Computed values

[DFT (r2SCAN)] LaMg3In2 [C2/m]: ħω_p (intraband, unscreened) = 2.46 eV, lowest principal unscreened plasma frequency = 1.78 eV, lowest plasmon energy ħω_pl = 11.55 eV, localised surface plasmon Q factor (−ε_1/ε_2) for 633 nm light = 0.28, fraction of incident sunlight absorbed by an opaque specimen = 36 %, luminous transmittance of a 10 nm thick film = 17 %
[DFT (r2SCAN)] LiHf2Al9 [P4/mmm, #123]: ħω_p (intraband, unscreened) = 5.43 eV, lowest principal unscreened plasma frequency = 5.10 eV, lowest plasmon energy ħω_pl = 16.17 eV, localised surface plasmon Q factor (−ε_1/ε_2) for 633 nm light = 0.05, fraction of incident sunlight absorbed by an opaque specimen = 35 %, luminous transmittance of a 10 nm thick film = 14 %
[DFT (r2SCAN)] Sc8GeTe4Se3 [R-3m, #166]: ħω_p (intraband, unscreened) = 3.04 eV, lowest principal unscreened plasma frequency = 2.21 eV, lowest plasmon energy ħω_pl = 17.26 eV, fraction of incident sunlight absorbed by an opaque specimen = 57 %, luminous transmittance of a 10 nm thick film = 49 %, energy width ΔE of the hyperbolic window = 0.45 eV
[DFT (r2SCAN)] Sc4AuZn3 [P4/mmm, #123]: ħω_p (intraband, unscreened) = 3.21 eV, lowest principal unscreened plasma frequency = 3.11 eV, lowest plasmon energy ħω_pl = 12.94 eV, localised surface plasmon Q factor (−ε_1/ε_2) for 633 nm light = 0.00, fraction of incident sunlight absorbed by an opaque specimen = 47 %, luminous transmittance of a 10 nm thick film = 33 %
[DFT (r2SCAN)] Ag5PdSe5 [C2/m, #12]: ħω_p (intraband, unscreened) = 4.02 eV, lowest principal unscreened plasma frequency = 2.92 eV, lowest plasmon energy ħω_pl = 15.54 eV, localised surface plasmon Q factor (−ε_1/ε_2) for 633 nm light = 0.05, fraction of incident sunlight absorbed by an opaque specimen = 47 %, luminous transmittance of a 10 nm thick film = 42 %
[DFT (r2SCAN)] Y2CuAl [Fm-3m]: ħω_p (intraband, unscreened) = 3.09 eV, lowest plasmon energy ħω_pl = 12.78 eV, localised surface plasmon Q factor (−ε_1/ε_2) for 633 nm light = 0.04, fraction of incident sunlight absorbed by an opaque specimen = 48 %, luminous transmittance of a 10 nm thick film = 31 %, interband ε_2 averaged over 800–2500 nm = 28
[DFT (r2SCAN)] CoIrGe4 [P4/mmm, #123]: ħω_p (intraband, unscreened) = 5.17 eV, lowest principal unscreened plasma frequency = 4.65 eV, lowest plasmon energy ħω_pl = 20.04 eV, localised surface plasmon Q factor (−ε_1/ε_2) for 633 nm light = 0.20, fraction of incident sunlight absorbed by an opaque specimen = 39 %, luminous transmittance of a 10 nm thick film = 28 %
[DFT (r2SCAN)] Hf6BBi2 [P-62m]: ħω_p (intraband, unscreened) = 2.09 eV, lowest principal unscreened plasma frequency = 1.08 eV, lowest plasmon energy ħω_pl = 17.66 eV, fraction of incident sunlight absorbed by an opaque specimen = 47 %, luminous transmittance of a 10 nm thick film = 22 %, energy width ΔE of the hyperbolic window = 0.03 eV
[DFT (r2SCAN)] ScPdZn2 [Cmcm, #63]: ħω_p (intraband, unscreened) = 4.58 eV, lowest principal unscreened plasma frequency = 3.27 eV, lowest plasmon energy ħω_pl = 12.59 eV, localised surface plasmon Q factor (−ε_1/ε_2) for 633 nm light = 0.28, fraction of incident sunlight absorbed by an opaque specimen = 34 %, luminous transmittance of a 10 nm thick film = 25 %
[DFT (r2SCAN)] Ti4Rh3Pd2 [C2/m, #12]: ħω_p (intraband, unscreened) = 2.69 eV, lowest principal unscreened plasma frequency = 2.24 eV, lowest plasmon energy ħω_pl = 11.86 eV, fraction of incident sunlight absorbed by an opaque specimen = 42 %, luminous transmittance of a 10 nm thick film = 18 %, energy width ΔE of the hyperbolic window = 0.00 eV
[DFT (r2SCAN)] Mg2In9Ga [P4/mmm]: ħω_p (intraband, unscreened) = 7.79 eV, lowest principal unscreened plasma frequency = 7.47 eV, lowest plasmon energy ħω_pl = 11.40 eV, localised surface plasmon Q factor (−ε_1/ε_2) for 633 nm light = 3.0, fraction of incident sunlight absorbed by an opaque specimen = 9 %, luminous transmittance of a 10 nm thick film = 14 %
[DFT (r2SCAN)] BaCu3Si [P4/nmm, #129]: ħω_p (intraband, unscreened) = 4.48 eV, lowest principal unscreened plasma frequency = 3.54 eV, lowest plasmon energy ħω_pl = 11.91 eV, localised surface plasmon Q factor (−ε_1/ε_2) for 633 nm light = 0.15, fraction of incident sunlight absorbed by an opaque specimen = 45 %, luminous transmittance of a 10 nm thick film = 32 %